Simulation summary

1. PtS6TaW (Cm, #8): LDA (VWN) (remark: doubtful: the average over energy may be far from the value at the Fermi level itself, and can even change the other way) mean density of states in a window of roughly ±0.2 eV centred on EF 0.426 states/eV per atom
2. Mo4Ti3 (I4/mmm, #139), constrained to the V3Mo4 lattice: vdW-DF mean density of states in a window of roughly ±0.2 eV centred on EF 1.250 states/eV per atom
3. Mo: AM05 mean density of states in a window of roughly ±0.2 eV centred on EF 0.611 states/eV per atom, average Fermi velocity 8.065 10⁵ m/s
4. CaGa3Li (I-4m2, #119), -4.5% uniaxial deformation along [100]: rSCAN mean density of states in a window of roughly ±0.2 eV centred on EF 0.329 states/eV per atom
5. B2GeNb4Se (P-6m2, #187), constrained to the Nb4B2SnSe lattice: DFT (PBEsol) mean density of states in a window of roughly ±0.2 eV centred on EF 0.405 states/eV per atom
6. In2O2Te (I4/mmm), on the lattice of Bi2O2Te: SCAN+rVV10 mean density of states in a window of roughly ±0.2 eV centred on EF 0.392 states/eV per atom
7. β1-AlCu3, +1.5% equibiaxial strain in (110): DFT (r2SCAN) mean density of states in a window of roughly ±0.2 eV centred on EF 0.257 states/eV per atom, average Fermi velocity 12.21 10⁵ m/s, E(ε) − E(0) 4.783 meV per atom, half-trace of the in-plane stress tensor (compression negative) 4.362 GPa
8. Hf2TiTe6 (C2/m), +2% biaxial strain in the (100) plane: HSE06+D3(BJ) mean density of states in a window of roughly ±0.2 eV centred on EF 0.131 states/eV per atom